First-principles data

* ZrVC2 [R-3m]: r2SCAN (remark: without LO-TO splitting) top zone-centre optical mode 696 cm⁻¹